## the reaction SiH* → H* + Si* on W(110)
optB88-vdW//rev-vdW-DF2 results
remark: the same calculation in rev-vdW-DF2 missed its lab check; the saddle is mainly another motion than the bond's breaking
activation energy (Ea) relative to the adsorbed reactant state: 0.35 eV

## gas-phase reaction Hacac → CH3C(O)CHCCH2 + H2O, Hacac: acetylacetone (enol)
PBE0-D3(BJ) results
absolute value of the TS imaginary frequency: 1334 cm-1
C-H separation at the saddle point for the dissociating bond: 1.631 angstrom
C-O separation at the saddle point for the dissociating bond: 1.56 angstrom
dTS(O-H), forming bond: 1.114 angstrom

## amorphous multicomponent oxide with In, Ga and Zn cations in a mole ratio of 1:3:6, 21 Ga atoms, defect-free, melt-quenched sample 3
HSE06 on r²SCAN geometries results
remark: such values missed their lab check; a learned potential made the glass
all-site mean magnitude of C_Q (eQV_zz/h) for ⁷¹Ga: 15.0 MHz
mean abs(C_Q) of ⁷¹Ga (19 sites, Ga–O CN = 4): 15.8 MHz

## Fd-3m Ge_(1−x)As_x with x = 0.781% (3.4×10²⁰ substitutional As atoms per cm³), periodically repeated neutral dopants, lattice constants fixed at the undoped r2SCAN values, no SOC, L-point conduction band edge
LAK on r²SCAN geometries results
remark: not checked against measurements
doping-induced valence band edge shift (aligned at the host cores): -0.029 eV
VBM spectral weight: 99 %
projection of the VBM state onto As: 0.6 %
host-core-aligned shift of the conduction band minimum (CBM) with doping: -0.055 eV
unfolded spectral weight of the conduction band minimum: 96 %
CBM weight on As: 1.7 %

## zinc-blende InAs [No. 216], F on the As site, zero net charge, vacancy-interstitial-type complex with fluorine off-center, concentration 1x10^20 cm^-3
r²SCAN + T-matrix and Boltzmann transport results
remark: this method missed its lab check; the host's gap nearly or wholly closes in this functional; rough, as a distortion around the defect is nearly unstable
mode-averaged phonon scattering rate at 0.5 THz due solely to defect-induced mass disorder: 0.014 ns⁻¹
mode-averaged phonon scattering rate at 1 THz due solely to defect-induced mass disorder: 0.31 ns⁻¹
mode-averaged phonon scattering rate at 1.5 THz due solely to defect-induced mass disorder: 3.5 ns⁻¹
mode-averaged phonon scattering rate at 2 THz due solely to defect-induced mass disorder: 6.5 ns⁻¹

## tetragonal (P42/nmc) Hf0.5Zr0.5O2:Y,F with Y at a cation-site fraction of 6.25% and F at an anion-site fraction of 3.12%, relaxed lattice parameters and positions (zero stress), one Hf15Zr15Y2O62F2 SQS, no configurational averaging
DFT-LDA results
remark: not checked against measurements
calculated band-gap energy (counting any defect levels): 4.18 eV

## dissociation of adsorbed CHCHCCH into adsorbed CHCCH and CH on Si-terminated hexagonal MoSi2(10-11)
RPBE//rev-vdW-DF2 results
activation energy (Ea) relative to the adsorbed reactant state: 1.47 eV

## amorphous InGaZnO4 of low density (5.53 g/cm³), O atom (bonded to 2 In and 1 Zn; 3.68 Å from the defect) at an O vacancy (charge 0; the missing O was bonded to 2 In and 1 Zn; nearest metals In at 1.6 Å, In at 1.9 Å, Zn at 3.4 Å, Zn at 3.4 Å and Zn at 3.5 Å)
r²SCAN results
remark: not checked against measurements; a learned potential made the glass; with the core hole its sign may differ
O 1s XPS binding energy shift (initial-state approximation) referenced to the mean of all O sites in the defect-free film: -0.37 eV
defect-induced initial-state shift in the O 1s binding energy of the same atom: 0.26 eV

## Si0.5Ge0.5(100)-(2×1), with one Cl on each dimer atom, etch step Cl2(g) → Cl (held as an anion, near the surface but with no covalent bond to it) + Cl (on the site's own Si and its neighbour Ge), with the surface's Si-Ge parted (the first reaction of Cl2 near the Si-Ge back bond of (*Ge)(*GeCl)(*Si)SiCl), 1.22 nm² cell
r²SCAN+rVV10 results
remark: one random arrangement of the alloy
Cl···Cl separation in the transition state, a bond that is broken: 2.12 angstrom
lower bound on the magnitude of the transition-state imaginary frequency: 82 cm-1

## Pb-doped m-HfO2 (P21/c), 9.38 cat% Pb, with 4.69% compensating O vacancies, relaxed lattice parameters and positions (zero stress), one Hf29Pb3O61 SQS, no configurational averaging
r²SCAN+rVV10 results
mean Z* of Pb: 3.31 e
mean Z* of Hf: 5.16 e
mean Z* of O: -2.62 e

## amorphous multicomponent oxide with In, Ga and Zn cations in a mole ratio of 3:2:1, O vacancy (charge +1; the missing O was bonded to 2 In, 1 Ga and 1 Zn; nearest metals Ga at 2.0 Å, Zn at 2.5 Å, In at 2.7 Å, In at 3.1 Å and In at 3.6 Å)
LAK on r²SCAN geometries results
remark: not checked against measurements; a learned potential made the glass; it may ionize in a larger cell; this form is never the stable one in HSE06
standard deviation σ of the entire In, Ga and H hyperfine pattern in ESR: 89.9 mT
root-mean-square width of the entire electron spin resonance spectrum arising from indium, gallium and hydrogen hyperfine interactions (neglecting the nucleus that broadens it most): 38.4 mT
effective fraction of the ~170-atom cell over which the spin is delocalised (participation ratio): 0.038

## α-cristobalite SiO2(101) with 4.9 single silanols per nm², reaction O-MoCl4* + H2 → O-MoHCl3* + HCl (co-reactant's ligand exchange; following O-H* + MoCl5 → O-MoCl4* + HCl; the grafted Mo is bonded to one O of the surface), 1.63 nm² cell
HSE06-D3(BJ)//r²SCAN+rVV10 results
remark: not checked against measurements
binding energy before reaction (negative if bound): -0.09 eV
E_rxn (separated products vs. separated reactants): 0.71 eV
reaction energy excluding product desorption (separated reactants to adsorbed products): 0.42 eV
ΔE_des of the gaseous product: 0.30 eV

## an isolated pair of neutral Cl and Bi atoms, lowest electronic state found, relative to the separate atoms
scalar-relativistic LDA results
remark: not checked against measurements
two-body interaction energy at 0.3 Å separation: 8212.0 eV
two-body interaction energy at 0.35 Å separation: 5549.0 eV
two-body interaction energy at 0.4 Å separation: 3860.5 eV
two-body interaction energy at 0.45 Å separation: 2752.0 eV
two-body interaction energy at 0.5 Å separation: 2013.8 eV
two-body interaction energy at 0.6 Å separation: 1154.0 eV

## 3C-SiC, N interstitial
r²SCAN results
net atomic charge of N from Bader analysis, defect charge state +2: -1.75 e
net atomic charge of N from Bader analysis, defect charge state 0: -2.04 e

## near-interface Si_C in SiO2/4H-SiC (polar faces), site bound to 4 Si in 4H-SiC, 6.4 Å from interface 1, where its (0001) silicon face meets SiO2
HSE results
remark: one site in one model
net spin polarization N↑ − N↓ in charge state +2: 0.00 Bohr magnetons
distance from the Si atom to its nearest bonded neighbour, Si, charge state +2: 2.175 angstrom
q_IAO(Si), charge state +2: -0.01 e

## B_Se in free-standing monolayer 1T-PtSe2
HSE results
remark: such sites, shapes and spins missed their lab check
μ_spin, net, at charge -1: 0.0 Bohr magnetons
B–Pt bond length to the nearest neighbor (q = -1): 2.08 angstrom
atomic charge of B by Bader partitioning, total charge -1: 0.73 e

## cyclo[CCCHCHCHCH]_ad → CCHCHCHCHC_ad on the (10-15) surface of Ru
optB88-vdW//rev-vdW-DF2 results
remark: not checked against measurements
reaction energy for separately adsorbed reactants and products: -0.60 eV

## beta-Si3N4 [P63/m], Al on Si's site next to a vacancy of N, charge +1, spin 1/2, on the N site with 3 Si at a mean 1.73 Å, about Cs symmetry, nucleus: N with 3 Si at 1.69 to 1.76 Å, 1.69 Å from the atom with the most spin, mean of 2 alike, the higher in isotropic coupling's size of 2 such
DD-PBE0 on HSE06 geometries results
remark: this charge is never the stable one
isotropic hyperfine parameter A_iso of ¹⁴N: 6.13 MHz
nitrogen-14 anisotropic hyperfine parameter (A∥ − a)/2: 1.69 MHz
¹⁴N quadrupole coupling constant e²qQ/h: -2.25 MHz
N↑ − N↓ in the atom's Voronoi cell: 0.031 electrons

## CO2* → CO* + O* on the Al-terminated Al3Ti(110) surface
rev-vdW-DF2 results
remark: this method missed its lab check
activation energy (Ea) relative to the adsorbed reactant state: 0.08 eV
apparent activation energy relative to the gas-phase reactant: -0.74 eV

## the gas-phase dissociation Hf(OMe)4(OH2)⁺ → Hf(OMe)4 + H2O⁺
ωB97M-V//ωB97X-D3(BJ) results
remark: not checked against measurements
0 K dissociation energy: 4.50 eV

## perovskite SrTiO3 with 4 Ca for Sr in 8 formula units, one quasi-random cell, (110) film at 0% biaxial strain, space group Pm, pseudocubic axes a ≤ b
r²SCAN+rVV10 results
remark: not checked against measurements; for one orientation of the dopants
unit-cell dimension a: 3.840 angstrom
lattice parameter b: 3.899 angstrom
cell length c: 3.868 angstrom
volume per formula unit: 57.91 Å^3

## amorphous In-Ga-Zn oxide (In:Ga:Zn = 3:1:1), O atom (bonded to 1 In and 2 Ga at 1.84 to 2.06 Å), defect-free, quenched sample 4
LAK on r²SCAN geometries results
remark: such values missed their lab check; a learned potential made the glass
oxygen-17 quadrupolar coupling C_Q: 5.66 MHz

## dissociation of adsorbed RhF into adsorbed Rh and adsorbed F on Al/Rh-terminated RhAl(110)
harmonic transition-state theory on r²SCAN+rVV10//rev-vdW-DF2 results
remark: the same calculation in rev-vdW-DF2 missed its lab check on barriers
log10 of the forward rate coefficient in s⁻¹ at 200 °C: 8.9
log10 of the forward rate coefficient in s⁻¹ at 300 °C: 9.5
log10 of the forward rate coefficient in s⁻¹ at 400 °C: 10.0
log₁₀(k_−1/s⁻¹), reverse step, per site with θ = 1 for each reacting adsorbate, T = 300 °C: 4.3

## bare C54-phase TiSi2(001), surface Ti atom (bonded to 8 Si, and to Cl and Mo of the adsorbate; 0.1 Å above the adsorbate-free surface's top heavy atom) beside reacted MoO2Cl2 (split into ClMoO2 (on Si and Ti) and Cl (on Ti)), coverage = 0.64/nm2
PBEsol ΔSCF on r²SCAN+rVV10 geometries results
remark: its lab check passed, but had no case like this; the thin slab distorts; the surface is metastable, as it has a lower form; other products may be lower
Ti 2p3/2 binding energy shift relative to the substrate peak: 0.58 eV

## SiHF3 adsorbate on TaSi2(10-12), Si-terminated
detailed balance with unit sticking on r²SCAN+rVV10//rev-vdW-DF2 results
remark: the same calculation in rev-vdW-DF2 missed its lab check on binding energies; some starts fell apart, so it may be short-lived
log10(k_des/s⁻¹) at 200 °C: 12.8
log10(k_des/s⁻¹) at 300 °C: 13.1
log10(k_des/s⁻¹) at 400 °C: 13.2

## amorphous multicomponent oxide with In, Ga and Zn cations in a mole ratio of 2:1:1, In atom (bonded to 5 O; 3.27 Å from the defect) at interstitial H (charge +1; as a hydroxyl; nearest metals Zn at 2.5 Å, In at 2.6 Å, In at 2.7 Å, In at 2.9 Å and In at 3.2 Å)
r²SCAN results
remark: such values missed their lab check, which had only other elements; a learned potential made the glass; the sign means little, as η is near 1
¹¹⁵In C_Q: 181 MHz
η (EFG): 0.97

## diamond cubic Si, complex of the O interstitial and substitutional Te, charge +2, C1 but nearly Cs symmetry, atom: the defect's O, with 2 Si as neighbours
r²SCAN results
Si-O-Si angle: 163 degrees

## free-standing rock-salt (Fm-3m) GaN(100) slab with 5 cation layers, bare surfaces
HSE06 on r²SCAN+rVV10 geometries results
remark: not checked against measurements; the k-mesh can miss a band edge
electron affinity from the bulk CBM, averaged over both surfaces: 3.29 eV

## OH-covered Cu2O(100) (5.6 bridging OH per nm²), a model for native Cu oxide, reaction C6H11O* + H* → C6H12O at a full inhibitor layer of 3-hexyne (bound by hexyne + H* → C6H11*; 2.8 per nm²), 1.43 nm² supercell
transition-state theory on rev-vdW-DF2//r²SCAN+rVV10 results
remark: r2SCAN+rVV10 missed its lab check on layers' densities and losses
Arrhenius parameter Ea for the forward rate constant at 250 °C: 1.35 eV
log10 k_fwd (k_fwd in s⁻¹) at 250 °C: -0.8
log10 of the backward rate constant (s⁻¹) at 250 °C: 12.7
Ea for desorption of the gaseous product (Arrhenius, 250 °C): 1.14 eV
log10 of the first-order rate constant for desorption of the gaseous product in s⁻¹ at 250 °C: 8.2

## bare (100) face of TiN, reaction Ru(chd)(CO)3 → Ru(chd)(CO)2* + CO* (Ru(chd)(CO)3 = tricarbonyl(1,3-cyclohexadiene)ruthenium) at a full inhibitor layer of pyridine (bound by pyridine → C5H4N* + ½ H2; 4.5 per nm²), surface cell area 1.78 nm², p = 10 Pa
transition-state theory on r²SCAN+rVV10 results
remark: not checked against measurements; a higher saddle may lie on the way; from a constrained structure, not a true saddle; its electronic state is in doubt; with estimated vibrations
Arrhenius parameter Ea for the rate constant from the adsorbed state at 250 °C: 2.14 eV
log10 of the pre-exponential factor for the reaction from the adsorbed state in s⁻¹ at 250 °C: 11.3
log10(k/s⁻¹) from the adsorbed state at 250 °C: -9.3
log10 of forward reaction events per site per second at 250 °C, disregarding the reverse reaction: -19.0

## perovskite SrTiO3, (001) film at -0.5% biaxial strain, space group I4/mcm, pseudocubic axes a ≤ b
DFT-LDA results
remark: not checked against measurements
unit-cell dimension a: 3.834 angstrom
lattice parameter b: 3.834 angstrom
cell length c: 3.880 angstrom
volume per formula unit: 57.05 Å^3
mean octahedron–anion–octahedron bond angle: 171.3 degrees

## monoclinic HfO2 [P21/c], Mn on Hf's site, net spin 4 μB at charge -1 and 5 μB at charge -2
HISS results
mass-weighted lattice relaxation ΔQ between the -1 and -2 charge states: 2.86 amu^½ Å
largest atomic displacement between the -1 and -2 charge states: 0.24 angstrom